Calculated properties

Calculations on GaCrTeO6 (P42nm) with r2SCAN+rVV10 yield a formation enthalpy of -1.85 eV atom⁻¹.

Calculations on K₃CuS₂ (R3̄c, No. 167) with HSE06 yield a formation enthalpy of -1.04 eV atom⁻¹.

Calculations on Na₂AgAlP₂ (Cmce, No. 64) with r2SCAN+rVV10 yield a formation enthalpy of -0.52 eV atom⁻¹.

Calculations on La₃ZrIn₁₂ (P4/mmm, No. 123) with r2SCAN yield a formation enthalpy of -0.52 eV atom⁻¹.

Calculations on Sc₂ZrO₅ (Cmc2₁, No. 36) with r2SCAN yield a formation enthalpy of -3.80 eV atom⁻¹.

Calculations on HfTi₂Ge (Cmcm, No. 63) with r2SCAN+rVV10 yield a formation enthalpy of -0.58 eV atom⁻¹.

Calculations on Cs₇CaPd₄I₂₄ (Cm, No. 8) with HSEsol yield a formation enthalpy of -0.93 eV atom⁻¹.

With r2SCAN, we obtain for La₅Cu₄As₄O₄Cl₂ (I4/mmm, No. 139) a formation enthalpy of -2.14 eV atom⁻¹.